Computed values

Q: What does rev-vdW-DF2 on r2SCAN+rVV10 geometries give for single Rh atom on freestanding 1T-ZrS₂ monolayer with two S vacancies at nearest sites on opposite faces (remark: the same calculation in r2SCAN+rVV10 missed its lab check; the empty opening is metastable)?
A: The binding energy (at its deepest site, against the free atom, positive if bound) is 6.28 eV, the energy relative to the free atom (at the transition state for passing through) is -5.26 eV, the energy relative to an adatom on the pristine sheet (at its deepest site) is -1.32 eV and the energy relative to an adatom on the pristine sheet (at the transition state for passing through) is -0.30 eV.